- tetragonal rutile O₂Sn: DFT (PBEsol) electron effective mass 0.18 electron masses; vs experimental value: electron mass = 0.3 m_e (density-of-states)
- Ga2SeS [P-6m2]: r2SCAN+D4 calculated band gap 1.68 eV
- tetragonal Li₂O₆SbTa [P4/m]: PET-OMat-S (machine-learned potential) volume 11.5 Å³ per atom
- ZrI4 [C2/c], -0.75% biaxial strain in the (001) plane: PET-OMAD-S+D3(BJ) (machine-learned potential) volume 34.5 Å³ per atom
- monoclinic C₃GeO₈ [C2]: DFT (PBEsol) hole mass (harmonic mean over directions) 2.057 m_e
- tetragonal BiCuOTe [P4/nmm], (100) in-plane biaxial strain of +2%: DFT (PBEsol) volume 19.5 Å³ per atom
- orthorhombic CaPSbZn₂ [Pmmm]: DFT (PBEsol) density of states within about 0.2 eV of the Fermi level 0.196 states/eV per atom
- monoclinic CoMnNi₆ [C2/m], (001) in-plane biaxial strain of -1%: DFT (PBEsol) density of states within about 0.2 eV of the Fermi level 1.330 states/eV per atom, spin polarisation near the Fermi level -61.06 %, largest spin moment on one atom 3.067 μB